Relaxed structures from a DFT study of As on O's site in ZrO2 (P21/c)

They can include metastable forms and reference structures, such as a clean host or a free molecule. Learned potentials proposed many of the starting structures, and made any amorphous part.

A periodic cell (AsO95Zr48, charge +6, net moment 1 μB), relaxed in HSE06:
144
Lattice="-4.2917 -10.4497 -5.2508 4.2917 -10.4497 5.2508 -11.1685 5.2249 5.2802" pbc="T T T"
Zr -3.381 -10.195 -3.713
O -4.953 -9.123 -2.757
O -4.47 -11.81 -2.519
O -4.49 -6.59 -2.526
O -2.613 -9.516 -1.856
O -2.594 -14.769 -1.839
O -7.755 -9.562 -1.843
Zr -6.048 -10.665 -1.527
Zr -6.141 -5.527 -1.506
Zr -3.804 -13.291 -1.082
Zr -8.994 -8.076 -1.072
Zr -3.82 -8.046 -1.068
O -2.11 -17.424 -0.812
O -7.215 -12.151 -0.785
O -2.048 -12.177 -0.764
O -7.282 -6.982 -0.764
O -12.477 -6.883 -0.752
O -2.16 -6.759 -0.753
Zr -4.198 -2.889 -0.793
O -0.158 -19.607 -0.13
O -5.347 -14.414 -0.089
O -0.138 -14.424 -0.107
O -10.56 -9.158 -0.078
O -5.353 -9.205 -0.123
O -0.24 -9.142 -0.124
O -0.258 -3.966 -0.095
O -10.565 -3.918 -0.088
O -5.545 -4.07 0.021
O -0.11 -1.293 -0.015
O -4.865 -11.731 0.126
O -10.109 -6.488 0.145
O -4.932 -6.533 0.122
O -3.058 -3.527 0.725
O -3.014 -14.004 0.793
O -8.199 -8.763 0.8
O -3.012 -8.733 0.778
O -8.266 -3.486 0.849
O -13.351 -3.448 0.847
Zr -1.414 -18.126 1.093
Zr -1.406 -12.889 1.064
Zr -6.453 -12.825 1.117
Zr -11.671 -7.611 1.119
Zr -6.507 -7.641 1.12
Zr -1.368 -7.542 1.1
Zr -11.625 -2.375 1.132
Zr -1.295 -2.483 1.235
Zr -6.608 -2.403 1.241
Zr 0.777 -15.708 1.454
Zr -4.216 -10.241 1.506
Zr 0.823 -10.038 1.492
Zr 0.939 -5.016 1.537
Zr -4.277 -15.481 1.558
Zr -9.382 -10.228 1.559
Zr -4.286 -5.075 1.621
Zr -9.415 -5.017 1.55
Zr -4.26 0.207 1.588
O -2.538 -16.6 1.847
O -2.539 -0.962 1.753
O -7.674 -11.359 1.894
O -2.421 -11.342 1.867
O -12.873 -6.1 1.87
O -7.705 -6.143 1.877
O -2.555 -6.117 1.885
O -7.706 -0.87 1.892
As 1.374 -12.876 1.999
O -5.802 -14.324 2.536
O -10.952 -9.095 2.531
O -5.757 -9.112 2.497
O -0.654 -9.07 2.527
O -10.965 -3.871 2.539
O -5.82 1.344 2.549
O -0.561 -14.416 2.631
O -5.818 -3.877 2.576
O -0.641 -3.889 2.554
O -5.353 -6.561 2.747
O -0.202 -6.547 2.746
O -5.349 -17.015 2.776
O -10.496 -11.787 2.773
O -5.309 -11.784 2.756
O -10.535 -6.557 2.79
O -10.529 -1.332 2.78
O -5.38 -1.33 2.8
O -0.026 -11.801 2.882
O -3.477 -14.786 3.438
O -8.617 -14.74 3.428
O 1.915 -13.669 3.448
O -3.46 -9.578 3.428
O 1.707 -9.619 3.418
O -8.636 -4.331 3.446
O -3.459 -4.307 3.422
O -8.594 -9.5 3.457
O -8.653 0.91 3.471
Zr -12.087 -10.674 3.72
Zr -6.877 -10.658 3.719
Zr -12.096 -5.404 3.729
Zr -6.927 -5.417 3.74
Zr -6.91 -15.882 3.761
Zr -1.829 -10.643 3.785
Zr -1.758 -5.444 3.768
Zr -11.95 -0.224 3.792
Zr -6.921 -0.187 3.788
Zr -9.812 -8.037 4.087
Zr -4.603 -8.037 4.117
Zr -4.679 -13.282 4.169
Zr -9.742 -13.234 4.172
Zr 0.454 -8.04 4.178
Zr -9.8 -2.835 4.162
Zr -4.654 -2.808 4.175
Zr -9.831 2.411 4.171
O -2.918 -12.209 4.497
O -2.92 -6.961 4.468
O -8.107 -1.718 4.486
O -8.134 -12.067 4.56
O -8.084 -6.919 4.569
O -6.198 -9.137 5.123
O -1.091 -9.215 5.164
O -6.222 -3.939 5.178
O -5.664 -6.457 5.333
O -10.989 -11.765 5.368
O -5.778 -11.688 5.393
O -0.613 -6.524 5.393
O -10.918 -1.27 5.383
O -5.771 -1.244 5.404
O -0.672 -11.764 5.464
O -10.846 -6.489 5.501
O 1.234 -8.777 6.026
O -3.868 -3.475 6.05
O -8.969 -8.742 6.133
O -3.917 -8.71 6.06
O -9.026 -3.533 6.073
O -9.124 1.774 6.073
Zr -7.037 -7.627 6.267
Zr -7.306 -2.358 6.346
Zr -2.191 -7.625 6.39
Zr -5.069 -10.216 6.797
Zr -5.01 -4.96 6.771
O -3.362 -6.105 7.103
O -8.529 -0.88 7.091
O -8.611 -11.22 7.226
O -8.673 -6.337 7.199
O -6.633 -9.086 7.768
O -6.662 -3.87 7.778
O -6.222 -6.506 7.936
Zr -7.637 -5.213 8.941

A periodic cell (AsO95Zr48, charge +5), relaxed in HSE06:
144
Lattice="-4.2917 -10.4497 -5.2508 4.2917 -10.4497 5.2508 -11.1685 5.2249 5.2802" pbc="T T T"
Zr -3.371 -10.224 -3.698
O -4.953 -9.111 -2.75
O -4.503 -11.801 -2.494
O -4.501 -6.578 -2.494
O -2.579 -14.785 -1.853
O -7.769 -9.528 -1.866
O -2.628 -9.562 -1.818
Zr -6.069 -10.669 -1.516
Zr -6.156 -5.492 -1.487
Zr -3.786 -13.296 -1.086
Zr -9.003 -8.079 -1.085
Zr -3.836 -8.081 -1.069
O -2.109 -17.437 -0.811
O -2.048 -12.216 -0.785
O -7.256 -12.125 -0.756
O -7.306 -6.963 -0.752
O -12.468 -6.906 -0.783
O -2.128 -6.875 -0.799
O -0.169 -19.581 -0.104
O -5.344 -14.413 -0.106
O -10.576 -9.172 -0.094
O -5.378 -9.197 -0.126
O -0.232 -9.2 -0.103
O -0.264 -4.042 -0.133
O -10.561 -3.927 -0.106
O -5.512 -4.007 -0.037
O -4.891 -11.738 0.114
O -10.12 -6.49 0.118
O -4.941 -6.517 0.108
O -3.07 -3.577 0.7
O -2.969 -14.031 0.776
O -8.225 -8.763 0.807
O -3.033 -8.739 0.777
O -13.349 -3.463 0.848
O -8.249 -3.509 0.814
Zr -1.42 -18.113 1.104
Zr -1.331 -12.86 1.113
Zr -6.459 -12.819 1.111
Zr -11.686 -7.619 1.086
Zr -6.509 -7.644 1.107
Zr -1.341 -7.617 1.11
Zr -11.616 -2.403 1.111
Zr -6.573 -2.416 1.183
Zr -1.368 -2.408 1.215
Zr -4.258 -15.468 1.527
Zr -4.234 -10.256 1.491
Zr 0.838 -10.257 1.503
Zr -9.416 -5.016 1.518
Zr 0.918 -5.031 1.526
Zr 0.764 -15.674 1.598
Zr -9.407 -10.233 1.559
Zr -4.239 -5.044 1.551
Zr -4.285 0.204 1.565
O -2.519 -11.372 1.817
O -2.535 -6.144 1.849
O -2.554 -16.623 1.863
O -7.699 -11.34 1.883
O -7.725 -6.174 1.888
O -12.869 -6.128 1.867
O -2.588 -0.973 1.873
O -7.706 -0.901 1.886
O -5.808 -14.33 2.512
O -10.988 -9.093 2.545
O -5.777 -9.122 2.472
O -0.612 -9.133 2.497
O -10.964 -3.91 2.533
O -5.819 -3.903 2.548
O -0.637 -3.889 2.512
O -5.841 1.328 2.521
O -0.674 -14.403 2.6
O -5.341 -11.787 2.739
O -10.534 -6.563 2.727
O -5.356 -6.577 2.711
O -0.198 -6.582 2.737
O -5.355 -17.029 2.752
O -10.501 -11.774 2.791
O -0.252 -11.828 2.769
O -10.515 -1.399 2.76
O -5.392 -1.344 2.792
O 1.807 -14.438 3.249
O 1.765 -9.633 3.318
O -3.506 -14.79 3.428
O -8.61 -14.726 3.429
O -3.447 -9.567 3.378
O -8.617 -4.353 3.406
O -3.451 -4.303 3.402
O -8.691 0.892 3.434
O -8.622 -9.487 3.512
Zr -6.905 -15.886 3.731
Zr -12.08 -10.7 3.73
Zr -1.806 -10.686 3.737
Zr -6.899 -10.646 3.699
Zr -12.101 -5.438 3.748
Zr -6.892 -5.399 3.682
Zr -1.745 -5.441 3.732
Zr -11.961 -0.357 3.769
Zr -6.951 -0.215 3.778
Zr -9.857 -7.961 4.039
Zr -4.566 -8.048 4.046
Zr -4.689 -13.279 4.147
Zr 0.47 -8.084 4.14
Zr -9.742 -13.213 4.188
Zr -9.806 -2.911 4.183
Zr -4.654 -2.811 4.166
Zr -9.833 2.411 4.162
Zr 0.145 -13.281 4.279
O -2.902 -6.958 4.44
O -2.971 -12.184 4.482
O -8.109 -12.105 4.519
O 1.95 -12.08 4.514
O -8.146 -1.734 4.507
O -8.106 -6.959 4.614
O -6.193 -9.115 5.049
O -1.085 -9.214 5.132
O -6.22 -3.934 5.163
O -11.027 -9.143 5.31
O -5.62 -6.404 5.267
O -0.703 -11.769 5.426
O -11.009 -11.73 5.414
O -5.785 -11.684 5.37
O -10.905 -6.497 5.381
O -0.595 -6.531 5.369
O -10.909 -1.336 5.394
O -5.808 -1.253 5.412
O -11.056 3.977 5.394
O 1.268 -8.839 5.973
O -3.926 -8.701 6.023
O -8.992 -3.696 6.036
O -3.868 -3.457 6.041
O -9.115 1.727 6.034
Zr -6.942 -7.557 6.167
Zr -7.346 -2.401 6.348
Zr -2.182 -7.618 6.359
Zr -5.046 -10.238 6.74
Zr -5.007 -4.928 6.779
O -8.575 -11.248 7.115
O -3.358 -6.092 7.075
O -8.549 -0.933 7.131
O -8.72 -6.877 7.201
O -6.657 -9.149 7.609
O -6.66 -3.851 7.799
O -6.159 -6.442 7.881
As -8.291 -7.83 8.653
Zr -7.624 -5.185 9.04

A periodic cell (AsO95Zr48, charge +6, net moment 1 μB), relaxed in HSE06:
144
Lattice="-4.2917 -10.4497 -5.2508 4.2917 -10.4497 5.2508 -11.1685 5.2249 5.2802" pbc="T T T"
Zr -3.376 -10.219 -3.701
O -4.964 -9.135 -2.753
O -4.501 -11.809 -2.526
O -4.483 -6.606 -2.536
O -2.617 -14.782 -1.85
O -7.774 -9.557 -1.862
O -2.618 -9.532 -1.834
Zr -6.058 -10.681 -1.541
Zr -6.116 -5.515 -1.512
Zr -3.803 -13.279 -1.088
Zr -8.994 -8.072 -1.083
Zr -3.835 -8.071 -1.082
O -2.121 -17.435 -0.807
O -2.076 -12.177 -0.77
O -7.256 -12.118 -0.758
O -7.274 -6.984 -0.785
O -12.438 -6.896 -0.757
O -2.137 -6.821 -0.741
O -0.18 -19.621 -0.122
O -5.349 -14.401 -0.101
O -0.187 -14.441 -0.119
O -10.593 -9.163 -0.101
O -5.38 -9.2 -0.128
O -0.236 -9.183 -0.105
O -0.228 -4.023 -0.073
O -10.568 -3.918 -0.093
O -5.533 -3.997 -0.027
O -4.899 -11.728 0.109
O -10.094 -6.485 0.135
O -4.933 -6.513 0.094
O -3.016 -3.677 0.54
O -2.997 -13.991 0.798
O -8.228 -8.754 0.808
O -3.044 -8.735 0.782
O -8.268 -3.471 0.83
O -13.36 -3.452 0.851
Zr -1.408 -18.132 1.096
Zr -1.35 -12.851 1.09
Zr -6.46 -12.822 1.111
Zr -11.645 -7.605 1.131
Zr -6.512 -7.641 1.103
Zr -1.36 -7.614 1.128
Zr -1.333 -2.472 1.141
Zr -11.647 -2.381 1.125
Zr -6.579 -2.444 1.19
Zr 0.771 -15.684 1.429
Zr -4.243 -15.462 1.531
Zr -4.247 -10.248 1.496
Zr 0.827 -10.191 1.504
Zr -4.239 -5.07 1.546
Zr -9.422 -5.008 1.534
Zr 0.925 -5.019 1.543
Zr -9.409 -10.226 1.571
Zr -4.28 0.218 1.58
O -2.515 -16.587 1.838
O -2.507 -11.348 1.827
O -7.69 -6.117 1.835
O -2.592 -1.015 1.774
O -7.713 -11.36 1.912
O -12.854 -6.112 1.872
O -2.547 -6.15 1.873
O -7.658 -0.85 1.85
O -5.792 -14.33 2.524
O -10.965 -9.09 2.542
O -5.797 -9.112 2.516
O -0.645 -9.117 2.511
O -10.961 -3.866 2.547
O -5.794 -3.887 2.534
O -0.662 -3.881 2.515
O -5.861 1.341 2.542
O -0.445 -14.425 2.645
O -5.345 -11.785 2.743
O -5.339 -6.57 2.701
O -0.205 -6.569 2.743
O -10.52 -1.314 2.744
O -5.339 -17.02 2.763
O -10.511 -11.797 2.769
O -0.202 -11.831 2.777
O -10.513 -6.561 2.781
O -5.421 -1.33 2.812
O -8.944 0.911 3.338
O -3.46 -14.779 3.428
O -8.595 -14.72 3.423
O -3.461 -9.566 3.39
O 1.713 -9.621 3.378
O -8.602 -4.315 3.4
O -3.433 -4.264 3.353
O -8.63 -9.49 3.518
Zr -6.888 -15.876 3.74
Zr -12.11 -10.695 3.72
Zr -6.922 -10.657 3.714
Zr -1.813 -10.661 3.732
Zr -6.883 -5.372 3.658
Zr -1.743 -5.426 3.738
Zr -12.096 -5.431 3.754
Zr -6.938 -0.2 3.796
Zr -11.92 -0.35 3.866
Zr -4.679 -13.283 4.141
Zr -9.887 -8.018 4.141
Zr -4.562 -8.035 4.07
Zr -9.775 -13.248 4.174
Zr 0.463 -8.07 4.156
Zr -9.798 -2.891 4.182
Zr -4.645 -2.807 4.167
O 2.193 -12.324 4.264
Zr -9.825 2.493 4.252
Zr 0.11 -13.231 4.361
O -2.915 -6.941 4.446
O -2.948 -12.186 4.482
O -8.089 -6.888 4.528
O -8.144 -1.694 4.475
O -8.167 -12.06 4.58
O -1.093 -9.214 5.147
O -6.225 -9.14 5.189
O -6.219 -3.92 5.153
O -5.621 -6.401 5.258
O -11.001 -11.776 5.357
O -0.694 -11.756 5.448
O -5.792 -11.704 5.361
O -10.92 -6.5 5.418
O -0.607 -6.515 5.38
O -10.895 -1.342 5.406
O -5.81 -1.23 5.399
O -11.059 3.955 5.364
O 1.237 -8.801 6.018
O -3.902 -8.718 6.007
O -9.011 -3.631 6.038
O -3.861 -3.48 6.03
Zr -7.016 -7.514 6.084
O -9.075 1.743 6.06
O -9.145 -8.665 6.282
Zr -2.176 -7.605 6.367
Zr -7.334 -2.391 6.351
Zr -4.967 -10.295 6.701
Zr -5.011 -4.941 6.792
O -3.361 -6.103 7.096
O -8.55 -0.915 7.096
O -8.602 -6.4 7.183
O -8.616 -11.193 7.273
O -6.674 -3.887 7.784
As -8.932 -7.947 7.921
O -6.162 -6.5 7.911
O -7.349 -8.73 7.998
Zr -7.665 -5.274 8.99

A periodic cell (AsO95Zr48, charge +5), relaxed in HSE06:
144
Lattice="-4.2917 -10.4497 -5.2508 4.2917 -10.4497 5.2508 -11.1685 5.2249 5.2802" pbc="T T T"
Zr -3.34 -10.118 -3.577
O -4.953 -9.061 -2.698
O -4.498 -11.78 -2.563
O -4.487 -6.528 -2.478
O -2.499 -4.214 -1.87
O -7.797 -9.554 -1.804
O -2.588 -9.506 -1.792
O -2.727 -14.983 -1.635
Zr -6.065 -10.648 -1.485
Zr -6.069 -5.445 -1.514
Zr -3.785 -13.294 -1.1
Zr -8.971 -8.059 -1.099
Zr -3.83 -7.993 -1.056
O -2.07 -12.2 -0.859
O -2.032 -17.542 -0.843
O -7.249 -12.179 -0.779
O -7.283 -6.941 -0.804
O -2.106 -6.85 -0.803
O -0.159 -19.902 -0.088
O -0.235 -14.45 -0.101
O -5.371 -14.411 -0.102
O -10.593 -9.174 -0.075
O -5.391 -9.171 -0.105
O -0.236 -9.149 -0.147
O -5.355 -3.955 -0.145
O -10.509 -3.94 -0.11
O -10.21 -6.476 0.044
O -4.905 -11.708 0.09
O -4.963 -6.506 0.142
O -3.066 -13.881 0.832
O -8.273 -8.702 0.808
O -3.06 -8.69 0.799
O -3.088 -3.572 0.776
O -8.176 -3.506 0.781
O -13.385 -3.445 0.849
Zr -1.378 -18.091 1.117
Zr -6.462 -12.84 1.07
Zr -1.329 -12.834 1.091
Zr -6.531 -7.646 1.111
Zr -1.363 -7.586 1.068
Zr -11.661 -2.422 1.102
Zr -6.434 -2.428 1.082
Zr -11.461 -7.657 1.241
Zr -1.577 -2.447 1.247
Zr 0.885 -15.488 1.536
Zr -4.197 -15.443 1.491
Zr -9.387 -10.28 1.549
Zr -4.238 -10.22 1.521
Zr 0.84 -10.208 1.472
O -13.404 -8.513 1.455
Zr -9.369 -4.972 1.524
Zr -4.295 -5.068 1.558
Zr 0.886 -5.105 1.635
Zr -4.277 0.215 1.551
O -2.5 -16.56 1.787
O -7.678 -11.363 1.806
O -2.493 -11.296 1.807
O -7.692 -6.109 1.833
O -12.787 -6.048 1.792
O -7.62 -0.919 1.788
O -2.568 -6.148 1.887
O -2.601 -0.902 1.912
O -5.833 -14.368 2.518
O -0.618 -14.317 2.522
O -5.81 -9.116 2.481
O -0.684 -9.088 2.495
O -10.954 -3.892 2.51
O -5.815 -3.911 2.516
O -0.687 -3.908 2.519
O -5.837 1.355 2.532
O -10.949 -9.133 2.576
O -5.369 -16.992 2.68
O -5.331 -11.818 2.709
O -0.175 -11.789 2.733
O -10.466 -6.588 2.743
O -0.206 -6.574 2.718
O -10.482 -1.357 2.711
O -5.337 -1.371 2.748
O -10.515 -11.812 2.778
O -5.379 -6.585 2.788
O -8.624 -14.816 3.445
O -3.487 -14.806 3.395
O -8.621 -9.585 3.416
O 1.614 -9.573 3.37
O -8.643 -4.334 3.425
O -3.467 -4.305 3.402
O -8.629 0.735 3.443
O -3.492 -9.549 3.476
Zr -6.825 -15.744 3.695
Zr -6.918 -10.696 3.69
Zr -1.764 -10.661 3.706
Zr -12.042 -5.438 3.747
Zr -6.943 -5.449 3.737
Zr -1.794 -5.438 3.74
Zr -6.895 -0.266 3.742
Zr -12.029 -0.174 3.672
Zr -12.085 -10.71 3.802
Zr -4.618 -13.272 4.13
Zr 0.481 -13.273 4.116
Zr 0.471 -8.061 4.135
Zr -9.832 -13.294 4.189
Zr -9.828 -8.115 4.171
Zr -4.712 -8.065 4.154
Zr -9.811 -2.835 4.162
Zr -4.672 -2.844 4.161
O -2.926 -12.181 4.434
O -8.116 -6.979 4.44
O -8.133 -12.197 4.46
O -8.094 -1.76 4.458
O 2.38 -12.144 4.604
O -3.007 -6.899 4.584
O -8.5 3.216 4.652
O -6.178 -9.258 5.057
O -1.121 -9.165 5.148
O -6.248 -3.963 5.154
O -11.057 1.6 5.231
O -5.795 -11.81 5.312
O -0.591 -6.499 5.333
O -10.952 -11.79 5.424
O -0.582 -11.719 5.355
O -10.944 -6.487 5.36
O -5.778 -1.29 5.388
O -10.973 -1.137 5.363
O -5.799 -6.526 5.46
As -9.979 2.984 5.639
O -9.075 -8.789 6.019
O 1.219 -8.757 6.041
O -3.867 -3.59 6.049
O -9.095 -3.474 6.072
O -3.991 -8.684 6.255
Zr -7.463 -7.629 6.315
Zr -2.073 -7.627 6.307
Zr -7.369 -2.375 6.361
Zr -5.095 -10.478 6.678
Zr -5.168 -4.934 6.775
O -8.516 -11.326 7.131
O -8.615 -6.136 7.066
O -8.519 -0.818 7.081
O -3.554 -6.382 7.341
O -6.527 -9.095 7.578
O -6.684 -3.868 7.767
Zr -4.799 -7.91 8.043
O -6.284 -6.515 8.058
Zr -7.893 -5.387 8.9

A periodic cell (AsO95Zr48, charge +4, net moment 1 μB), relaxed in HSE06:
144
Lattice="-4.2917 -10.4497 -5.2508 4.2917 -10.4497 5.2508 -11.1685 5.2249 5.2802" pbc="T T T"
Zr -3.373 -10.219 -3.709
O -4.96 -9.122 -2.745
O -4.5 -11.795 -2.512
O -4.484 -6.588 -2.524
O -2.612 -14.773 -1.859
O -7.775 -9.533 -1.851
O -2.611 -9.53 -1.835
Zr -6.068 -10.678 -1.529
Zr -6.091 -5.473 -1.512
Zr -3.806 -13.282 -1.095
Zr -8.986 -8.058 -1.082
Zr -3.838 -8.075 -1.083
O -2.129 -17.421 -0.801
O -2.08 -12.174 -0.769
O -12.417 -6.914 -0.764
O -7.271 -6.95 -0.78
O -7.27 -12.116 -0.745
O -2.157 -6.851 -0.748
O -0.21 -19.65 -0.122
O -0.181 -14.455 -0.124
O -5.358 -14.397 -0.105
O -10.579 -9.165 -0.106
O -5.388 -9.186 -0.12
O -0.227 -9.203 -0.104
O -5.462 -3.961 -0.069
O -0.227 -4.006 -0.098
O -10.549 -3.928 -0.103
O -4.913 -11.724 0.115
O -10.09 -6.484 0.144
O -4.933 -6.499 0.102
O -3.009 -3.623 0.656
O -3.005 -13.994 0.785
O -8.224 -8.742 0.805
O -3.045 -8.746 0.777
O -13.359 -3.486 0.821
O -8.236 -3.487 0.809
Zr -1.407 -18.133 1.094
Zr -1.351 -12.853 1.119
Zr -6.47 -12.821 1.116
Zr -11.645 -7.606 1.13
Zr -6.51 -7.623 1.103
Zr -1.357 -7.621 1.126
Zr -11.661 -2.374 1.117
Zr -6.541 -2.432 1.148
Zr -1.34 -2.41 1.126
Zr 0.776 -15.678 1.439
Zr -4.24 -15.46 1.528
Zr -4.258 -10.241 1.506
Zr 0.863 -10.23 1.527
Zr -9.42 -4.993 1.534
Zr -4.233 -5.041 1.534
Zr 0.906 -5.009 1.529
Zr -9.41 -10.223 1.559
Zr -4.279 0.223 1.578
O -2.517 -16.587 1.841
O -2.548 -11.366 1.834
O -7.697 -6.112 1.84
O -7.676 -0.863 1.834
O -7.709 -11.346 1.896
O -12.842 -6.115 1.874
O -2.546 -6.15 1.867
O -2.596 -0.976 1.858
O -5.791 -14.328 2.518
O -10.965 -9.091 2.536
O -5.808 -9.106 2.516
O -0.642 -9.114 2.501
O -10.963 -3.854 2.54
O -5.797 -3.883 2.517
O -0.657 -3.885 2.514
O -5.854 1.346 2.534
O -0.51 -14.381 2.578
O -5.35 -6.566 2.709
O -0.206 -6.572 2.744
O -10.527 -1.288 2.748
O -5.339 -17.014 2.763
O -10.518 -11.793 2.768
O -5.358 -11.782 2.751
O -0.256 -11.769 2.782
O -10.509 -6.559 2.792
O -5.422 -1.329 2.797
O -3.457 -14.763 3.418
O -8.591 -14.727 3.422
O 1.713 -9.594 3.363
O -3.467 -9.543 3.383
O -8.605 -4.293 3.392
O -3.454 -4.285 3.387
O -8.855 0.904 3.356
O -8.628 -9.491 3.485
Zr -6.893 -15.88 3.739
Zr -12.113 -10.697 3.718
Zr -6.933 -10.657 3.724
Zr -1.812 -10.658 3.732
Zr -6.891 -5.37 3.662
Zr -1.748 -5.426 3.734
Zr -12.095 -5.441 3.763
Zr -11.998 -0.328 3.834
Zr -6.952 -0.198 3.782
Zr -4.679 -13.281 4.144
Zr 0.466 -8.077 4.14
Zr -4.592 -8.035 4.085
Zr -9.812 -13.282 4.163
Zr -9.875 -8.032 4.151
Zr -9.815 -2.873 4.184
Zr -4.655 -2.806 4.167
Zr -9.821 2.473 4.237
Zr 0.265 -13.183 4.311
O -2.97 -12.159 4.488
O 2.211 -12.177 4.481
O -8.167 -12.092 4.537
O -8.109 -6.864 4.523
O -2.927 -6.939 4.45
O -8.152 -1.69 4.479
O -1.096 -9.2 5.14
O -6.226 -3.914 5.142
O -6.225 -9.126 5.179
O -5.647 -6.395 5.274
O -10.999 -11.794 5.364
O -5.801 -11.7 5.368
O -0.667 -11.74 5.428
O -10.918 -6.532 5.437
O -0.613 -6.506 5.379
O -10.93 -1.329 5.404
O -5.816 -1.235 5.397
O -10.95 3.947 5.394
O 1.236 -8.798 6.014
O -3.904 -8.719 6.017
O -9.012 -3.629 6.028
O -3.878 -3.472 6.041
Zr -7.068 -7.491 6.126
O -9.062 1.725 6.054
O -9.054 -8.76 6.192
Zr -2.184 -7.601 6.361
Zr -7.343 -2.4 6.362
Zr -4.995 -10.285 6.722
Zr -5.034 -4.939 6.8
O -3.363 -6.099 7.093
O -8.566 -0.924 7.1
O -8.607 -11.302 7.204
O -8.598 -6.463 7.24
O -6.673 -3.889 7.778
O -7.209 -8.778 7.922
As -8.963 -8.253 7.918
O -6.138 -6.499 7.939
Zr -7.721 -5.401 9.019

A periodic cell (AsO95Zr48, charge +3), relaxed in HSE06:
144
Lattice="-4.2917 -10.4497 -5.2508 4.2917 -10.4497 5.2508 -11.1685 5.2249 5.2802" pbc="T T T"
Zr -3.355 -10.202 -3.607
O -4.951 -9.068 -2.717
O -4.522 -11.759 -2.491
O -4.486 -6.538 -2.482
O -2.548 -4.265 -1.854
O -7.795 -9.539 -1.806
O -2.601 -9.53 -1.819
O -2.66 -14.877 -1.732
Zr -6.074 -10.634 -1.475
Zr -6.057 -5.438 -1.509
Zr -3.803 -13.283 -1.069
Zr -8.968 -8.044 -1.075
Zr -3.821 -8.015 -1.076
O -2.06 -17.486 -0.82
O -7.237 -12.172 -0.787
O -2.089 -12.182 -0.817
O -12.263 -6.978 -0.778
O -7.251 -6.946 -0.797
O -2.096 -6.89 -0.796
O -0.139 -19.944 -0.111
O -5.377 -14.41 -0.074
O -0.228 -14.449 -0.111
O -10.548 -9.181 -0.085
O -5.375 -9.165 -0.102
O -0.243 -9.187 -0.132
O -10.524 -3.949 -0.094
O -5.361 -3.948 -0.142
O -0.311 -3.974 0.037
O -4.913 -11.705 0.137
O -10.029 -6.472 0.149
O -4.932 -6.496 0.133
O -3.052 -13.917 0.828
O -8.22 -8.725 0.81
O -3.055 -8.708 0.802
O -13.376 -3.492 0.842
O -8.185 -3.498 0.799
O -3.118 -3.512 0.814
Zr -1.375 -18.068 1.131
Zr -6.468 -12.834 1.106
Zr -1.328 -12.841 1.106
Zr -6.505 -7.633 1.11
Zr -1.357 -7.607 1.088
Zr -11.668 -2.419 1.12
Zr -6.452 -2.411 1.088
Zr -11.553 -7.615 1.153
Zr -1.51 -2.434 1.294
Zr 0.903 -15.479 1.533
Zr -4.226 -15.433 1.532
Zr -9.399 -10.25 1.544
Zr -4.239 -10.222 1.546
Zr 0.848 -10.224 1.477
Zr -9.365 -4.983 1.547
Zr -4.274 -5.042 1.546
Zr 0.874 -5.112 1.639
Zr -4.27 0.225 1.554
O -2.516 -16.567 1.816
O -7.682 -11.352 1.827
O -2.503 -11.314 1.831
O -12.838 -6.115 1.821
O -7.661 -6.102 1.839
O -7.639 -0.901 1.796
O -2.533 -6.116 1.864
O -2.58 -0.864 1.894
O -5.814 -14.338 2.526
O -0.625 -14.32 2.517
O -10.982 -9.114 2.535
O -5.807 -9.11 2.501
O -0.674 -9.095 2.507
O -10.961 -3.887 2.528
O -5.808 -3.897 2.513
O -5.833 1.366 2.526
O -0.675 -3.885 2.601
O -5.376 -16.991 2.715
O -5.343 -11.797 2.75
O -0.175 -11.791 2.749
O -5.337 -1.355 2.748
O -10.493 -1.348 2.745
O -10.511 -11.799 2.779
O -10.506 -6.581 2.752
O -5.347 -6.586 2.762
O -0.21 -6.573 2.755
O -8.623 -14.784 3.414
O -3.482 -14.794 3.421
O -8.643 -9.578 3.422
O 1.638 -9.564 3.376
O -3.477 -4.323 3.426
O -3.491 -9.554 3.49
O -8.64 -4.348 3.451
O -8.606 0.768 3.453
Zr -6.933 -10.69 3.714
Zr -1.765 -10.672 3.725
Zr -12.052 -5.456 3.747
Zr -6.925 -5.451 3.73
Zr -6.899 -0.255 3.743
Zr -12.037 -0.199 3.724
Zr -6.857 -15.822 3.761
Zr -12.065 -10.699 3.78
Zr -1.792 -5.433 3.756
Zr 0.507 -13.277 4.141
Zr -9.825 -13.317 4.189
Zr -4.649 -13.277 4.154
Zr -9.841 -8.093 4.158
Zr 0.476 -8.061 4.15
Zr -4.707 -8.049 4.159
Zr -9.822 -2.842 4.179
Zr -4.665 -2.826 4.156
O -2.937 -12.183 4.444
O -8.119 -6.981 4.429
O -8.136 -12.192 4.472
O -2.979 -6.935 4.536
O -8.097 -1.757 4.458
O 2.378 -12.168 4.575
O -6.201 -9.228 5.088
O -6.242 -3.942 5.141
O -1.116 -9.159 5.151
As -10.314 2.654 5.212
O -10.953 -11.796 5.424
O -5.803 -11.778 5.354
O -0.598 -11.704 5.362
O -10.947 -6.507 5.374
O -5.798 -6.492 5.366
O -0.6 -6.489 5.361
O -10.934 -1.263 5.394
O -5.777 -1.281 5.389
O -9.069 -8.775 6.027
O 1.228 -8.746 6.038
O -3.872 -3.536 6.036
O -9.082 -3.502 6.073
O -4.009 -8.638 6.275
Zr -7.413 -7.641 6.304
Zr -2.094 -7.62 6.318
O -9.158 1.811 6.289
Zr -7.367 -2.374 6.359
Zr -5.121 -10.398 6.735
Zr -5.157 -4.915 6.744
O -8.526 -11.334 7.122
O -8.628 -6.163 7.062
O -8.541 -0.864 7.099
O -3.535 -6.284 7.219
O -6.555 -9.075 7.651
O -6.691 -3.849 7.761
O -6.259 -6.449 7.9
Zr -4.722 -7.793 8.194
Zr -7.882 -5.412 8.875
